{"formula": "AlMeCl2 adsorbed on bare Rh(111)", "case": "coverage 1.01 per nm², intact", "xc": "rev-vdW-DF2", "remark": "the same calculation in r2SCAN+rVV10 missed its lab check; counts from the monomer, though the vapour can be largely dimers", "binding energy to the surface (negative if bound) [eV]": -2.02}
{"formula": "alpha-Al2O3", "sg": "R-3c", "case": "Re on Al's site, charge +1, 3 unpaired electrons, no free-carrier scattering, 1e20 defects/cm³, averaged over directions", "xc": "HSE06 (partly with r2SCAN force constants) + T-matrix and Boltzmann transport", "remark": "the same calculation in r2SCAN missed its lab check on dopants that give free carriers; the defect's scattering is probably a little low; leaves out scattering by the defect's spin or reorientation; may not be converged in the phonon mesh", "decrease in the lattice contribution to the thermal conductivity at room temperature [%]": 34, "1/κ_defective − 1/κ_pristine at room temperature [m K/kW]": 14}